First-principles data

r2SCAN-L predicts that ReCo2Ge (space group #225) (at the lattice parameters of MnCo2Ge) has a net spin moment of 0.98 Bohr magnetons per atom.

r2SCAN gives common salt (+2.25% equibiaxial strain in (110)) a hole conductivity effective mass (directional harmonic mean) of 1.360 m_0, a strain energy of 1.785 meV atom⁻¹ and an average in-plane stress (σxx + σyy)/2 (tensile > 0) of 0.891 GPa.

HSE06 gives Rb2CdTiO4 (space group #82) a formation enthalpy of -2.11 eV/atom.

LDA gives BaSnBi2 (space group Cmcm) (remark: doubtful) a density of states within about 0.2 eV of the Fermi energy of 0.424 states/eV per atom.

r2SCAN+D3(BJ) predicts that C6H11NO5 (space group #1) (at a pressure of 4 GPa) has a calculated smallest valence-to-conduction band gap at the same k-point of 5.281 eV.

MACE-MPA-0 (machine-learned potential) predicts that Cu2STe (space group R3m) (at 3 GPa) has an average volume per atom of 20.4 Å3/atom.

r2SCAN gives Ba2PdNiSb2 (space group #187) a density of states within about 0.2 eV of the Fermi energy of 0.656 states/eV per atom, an electron spin polarization in an energy window around EF of -40.45 %, a G_VRH of 22.93 GPa, an aggregate Young's modulus Y (VRH) of 60.39 GPa, a c11 of 95.43 GPa and a c12 of 59.19 GPa.

PET-OMat-S (machine-learned potential) gives TiWCo6 (space group Fm-3m) a G_VRH of 123.0 GPa, an aggregate Young's modulus Y (VRH) of 309.2 GPa, a c11 of 312.3 GPa, a c12 of 162.0 GPa, a c44 of 171.1 GPa and a Poisson's ratio (Hill) of 0.257.

MACE-MPA-0 (machine-learned potential) gives Ru2Ir9Co (space group #123) (at a pressure of 4.5 GPa) an average volume per atom of 14.0 Å3/atom.

r2SCAN predicts that SrCaGeO4 (space group #63) has a calculated VBM–CBM gap of 3.62 eV.

SevenNet-l3i5 (machine-learned potential) gives YC (space group Fm-3m) a formation enthalpy of -0.05 eV/atom.

OFR2 gives AgAu4PdSn2 (space group #6) (ordering with Pm symmetry, 67% of pairs unlike) a density of states within about 0.4 eV of the Fermi energy of 0.338 states/eV per atom.